Simulation summary

* BAs (110) on top of Si (111): r2SCAN+rVV10 work of separation W_sep 1.86 J m⁻², dipole-induced potential shift at the interface 0.08 eV
* ScNi15Zn4 (P4/mmm): r2SCAN + spin-orbit coupling magnetic anisotropy energy density -0.0043 MJ/m³, magneto-crystalline anisotropy energy E_MCA -0.0004 meV per magnetic atom
* ZnGeAs2 (101) on an AgInS2 (101) substrate, coincidence cell 2: r2SCAN+rVV10 with dielectric-dependent hybrid r2SCAN band edges (remark: this method missed its lab check) Ev(film) - Ev(substrate) 0.76 eV, Ec(film) - Ec(substrate) -0.02 eV
* Sc3ZrN3 (I-43m): r²SCAN interstitial electron count per f.u. 0.05